DFT results

## Sr2SnO4 (P21/c)
DFT (r2SCAN) results
minimum first-shell distance around O: 1.937 Å
largest O–ligand distance in the first coordination shell: 1.986 Å

## gadolinium orthoniobate (C2/c)
DFT-PBEsol results
minimum first-shell distance around O: 1.854 Å
largest O–ligand distance in the first coordination shell: 1.927 Å

## C10H6O6 (C2/c), at 6 GPa
r2SCAN+D3(BJ) results
remark: doubtful
minimum first-shell distance around O: 1.022 Å

## La2Zr2O7 (C2/m)
hybrid DFT (HSE06) results
minimum first-shell distance around O: 1.975 Å
largest O–ligand distance in the first coordination shell: 2.039 Å

## high-pressure clinoenstatite (magnesium metasilicate)
hybrid DFT (HSE06) results
minimum first-shell distance around O: 1.588 Å
largest O–ligand distance in the first coordination shell: 1.674 Å

## MgZn₇O₈ (Cm)
DFT (r2SCAN) results
minimum first-shell distance around O: 1.959 Å
largest O–ligand distance in the first coordination shell: 1.989 Å

## ZrTiO4 (P2/c)
DFT (r2SCAN) results
minimum first-shell distance around O: 1.853 Å
largest O–ligand distance in the first coordination shell: 1.950 Å

## ε-molybdic anhydride
r2SCAN+rVV10 results
minimum first-shell distance around O: 1.674 Å
largest O–ligand distance in the first coordination shell: 1.942 Å

## ruthenium tetraoxide (C2/c)
HSE06+D3 results
minimum first-shell distance around O: 1.670 Å
largest O–ligand distance in the first coordination shell: 1.670 Å

## C₁₄H₈O₂ (P2₁/c)
HSE06+D3 results
minimum first-shell distance around O: 1.225 Å
largest O–ligand distance in the first coordination shell: 1.225 Å

## SnPt₂O₆ (C2/m)
HSE06+D3 results
minimum first-shell distance around O: 2.008 Å
largest O–ligand distance in the first coordination shell: 2.098 Å

## Hf₂ZrO (Cc)
DFT (r2SCAN) results
minimum first-shell distance around O: 2.235 Å
largest O–ligand distance in the first coordination shell: 2.274 Å

## molybdenum oxide dibromide (C2/m)
r2SCAN+rVV10 results
minimum first-shell distance around O: 1.883 Å
largest O–ligand distance in the first coordination shell: 1.883 Å

## monoclinic HfO2 (P21/c)
hybrid DFT (HSE06) results
minimum first-shell distance around O: 2.031 Å
largest O–ligand distance in the first coordination shell: 2.234 Å

## C₁₆H₁₁BrO (P2₁/c)
HSE06+D3 results
minimum first-shell distance around O: 1.213 Å
largest O–ligand distance in the first coordination shell: 1.213 Å

## Sb7O5F11 (C2)
DFT-PBEsol results
minimum first-shell distance around O: 2.044 Å
largest O–ligand distance in the first coordination shell: 2.218 Å

## ZrTi₂GeO₈ (Cm)
DFT (r2SCAN) results
minimum first-shell distance around O: 1.866 Å
largest O–ligand distance in the first coordination shell: 2.436 Å

## C5FeO5 (C2/c), at 3 GPa
r2SCAN+D3(BJ) results
remark: doubtful
minimum first-shell distance around O: 1.138 Å

## C₁₈H₁₆O₄S₂ (P2₁/c)
HSE06+D3 results
minimum first-shell distance around O: 1.351 Å
largest O–ligand distance in the first coordination shell: 1.418 Å

## C₅H₉NO₃S (P1), at 3 GPa
r2SCAN+D3(BJ) results
remark: doubtful: two programs disagree under rVV10
minimum first-shell distance around O: 1.060 Å

## silicon(IV) oxide (Cc)
hybrid DFT (HSE06) results
minimum first-shell distance around O: 1.602 Å
largest O–ligand distance in the first coordination shell: 1.609 Å

## C₁₈H₈N₄O₂ (C2/m)
HSE06+D3 results
minimum first-shell distance around O: 1.226 Å
largest O–ligand distance in the first coordination shell: 1.226 Å

## Mg₄La₄N₄SO₃ (Cm)
hybrid DFT (HSE06) results
minimum first-shell distance around O: 1.944 Å
largest O–ligand distance in the first coordination shell: 2.362 Å

## Ti₃VO₈ (C222), (100) biaxial strain, ε = -0.75%
DFT (r2SCAN) results
remark: doubtful: the cells may be in different spin or electronic states, so their differences needn't come from the stated change
minimum first-shell distance around O: 1.912 Å

## SnSiO₄ (Cc)
DFT (r2SCAN) results
minimum first-shell distance around O: 1.606 Å
largest O–ligand distance in the first coordination shell: 1.640 Å

## Al₂Ti₂O₇ (C2/c)
DFT (r2SCAN) results
minimum first-shell distance around O: 1.755 Å
largest O–ligand distance in the first coordination shell: 1.973 Å

## N-Nb2O5 (C2/m)
hybrid DFT (HSE06) results
minimum first-shell distance around O: 1.735 Å
largest O–ligand distance in the first coordination shell: 2.007 Å

## Sr₂FeCuO₄ (C2/m)
hybrid DFT (HSE06) results
minimum first-shell distance around O: 1.783 Å
largest O–ligand distance in the first coordination shell: 1.872 Å

## alpha-CO (P213), -2.4% uniaxial strain along [001]
HSE06+D3 results
remark: doubtful: two programs disagree under rev-vdW-DF2
minimum first-shell distance around O: 1.131 Å
largest O–ligand distance in the first coordination shell: 1.131 Å
avg. transverse strain εT: 1.593 %

## Sr₂WTiO₆ (C2/m)
DFT-PBEsol results
minimum first-shell distance around O: 1.959 Å
largest O–ligand distance in the first coordination shell: 1.971 Å

## monoclinic tungstia (P2₁/c)
hybrid DFT (HSE06) results
minimum first-shell distance around O: 1.759 Å
largest O–ligand distance in the first coordination shell: 1.986 Å

## LaWO4 (C2/c)
DFT (r2SCAN) results
minimum first-shell distance around O: 1.853 Å
largest O–ligand distance in the first coordination shell: 2.223 Å